Calculated properties

| formula | system | functional | remark | result |
|---|---|---|---|---|
| a-In-Zn-O (cation ratio In:Zn = 1:5) | O atom (bonded to 4 Zn; 2.91 Å from the defect) at an O vacancy holding two H (charge +2; as one H on metal and a hydroxyl; the missing O was bonded to 2 In and 2 Zn; nearest metals Zn at 1.8 Å, In at 2.4 Å, In at 2.4 Å, Zn at 2.8 Å and Zn at 3.6 Å) | HSE06 on r2SCAN geometries | such values missed their lab check; a learned potential made the glass | ¹⁷O quadrupole coupling C_Q (eQV_zz/h) -1.87 MHz |
| amorphous mixed oxide of indium, gallium and zinc in the atomic proportions 2:1:3 | O atom (bonded to 1 Ga and 2 Zn; to 1 In and 3 Zn without the defect; 2.83 Å from the defect) at interstitial H (charge -1; as H on metal; nearest metals Zn at 1.7 Å, Zn at 1.7 Å, Zn at 2.6 Å, Zn at 2.7 Å and Zn at 3.0 Å) | DFT (r2SCAN) | such values missed their lab check; a learned potential made the glass; usually not the lowest form at this charge; includes a lasting rearrangement of the glass | ¹⁷O quadrupole coupling C_Q (eQV_zz/h) 2.86 MHz; quadrupolar asymmetry 0.68 |
| a-InGaZnO4 cooled at a rate of 3 × 10¹² K/s | O atom (bonded to 2 In and 1 Ga; 3.15 Å from the defect) at an O vacancy (charge +2; the missing O was bonded to 1 Ga and 2 Zn; nearest metals Zn at 2.2 Å, Ga at 2.7 Å, Zn at 2.8 Å, Zn at 3.0 Å and Ga at 3.5 Å) | LAK on r2SCAN geometries | such values missed their lab check; a learned potential made the glass; includes a lasting rearrangement of the glass | ¹⁷O quadrupole coupling C_Q (eQV_zz/h) 3.82 MHz |
| amorphous In-Ga-Zn oxide (In:Ga:Zn = 4:1:1) | O atom (bonded to 1 In, 1 Ga and 1 Zn; 3.70 Å from the defect) at an O vacancy (charge +2; the missing O was bonded to 2 In and 1 Zn; nearest metals Zn at 1.9 Å, In at 1.9 Å, In at 2.3 Å, In at 3.1 Å and In at 3.2 Å) | LAK on r2SCAN geometries | such values missed their lab check; a learned potential made the glass | ¹⁷O quadrupole coupling C_Q (eQV_zz/h) -3.40 MHz |
| amorphous In-Ga-Zn oxide (In:Ga:Zn = 5:1:6) | O atom (bonded to 1 In, 1 Ga and 2 Zn; 2.85 Å from the defect) at an O vacancy (charge 0; the missing O was bonded to 2 In and 2 Zn; nearest metals In at 1.6 Å, In at 1.9 Å, Zn at 2.3 Å, Zn at 2.7 Å and Zn at 2.9 Å) | LAK on r2SCAN geometries | such values missed their lab check; a learned potential made the glass | ¹⁷O quadrupole coupling C_Q (eQV_zz/h) -1.89 MHz |
| amorphous In-Ga-Zn oxide (In:Ga:Zn = 3:2:1) | O atom (bonded to 2 In and 2 Ga; 2.00 Å from the defect) at an O vacancy with one H 2.4 Å away (charge -1; as H on metal; the missing O was bonded to 1 In, 1 Ga and 2 Zn; the metals nearest to the vacant site are In at 1.7 Å, In at 1.9 Å, Ga at 2.5 Å, In at 2.5 Å and In at 3.4 Å) | DFT (r2SCAN) | such values missed their lab check; a learned potential made the glass; it may ionize in a larger cell; metals trap two of the electrons, and in HSE06 such forms are almost never as stable as charge +1 | ¹⁷O quadrupole coupling C_Q (eQV_zz/h) -4.73 MHz; quadrupolar asymmetry 0.34 |
| amorphous In-Ga oxide (In:Ga = 1:5) | O atom (bonded to 1 In and 2 Ga at 1.82 to 2.13 Å), defect-free, quenched sample 6 | r2SCAN with semicore states | such values missed their lab check; a learned potential made the glass | ¹⁷O quadrupole coupling C_Q (eQV_zz/h) 5.52 MHz |
| amorphous mixed oxide of indium, gallium and zinc in the atomic proportions 1:1:2 | O atom (neighbours Ga at 1.81 Å (which has 4 O), Ga at 1.89 Å (4 O), Zn at 1.95 Å (4 O); 3.24 Å from the defect) at an O vacancy with one H 2.4 Å away (charge -1; as H on metal; the missing O was bonded to 1 In, 1 Ga and 2 Zn; the metals nearest to the vacant site are Zn at 1.5 Å, Zn at 1.6 Å, In at 2.0 Å, Ga at 3.0 Å and Ga at 3.6 Å) | LAK on r2SCAN geometries | such values missed their lab check; a learned potential made the glass; it may ionize in a larger cell; metals trap two of the electrons, and in HSE06 such forms are almost never as stable as charge +1; includes a lasting rearrangement of the glass; the sign means little, as η is near 1 | ¹⁷O quadrupole coupling C_Q (eQV_zz/h) -4.23 MHz; quadrupolar asymmetry 0.96 |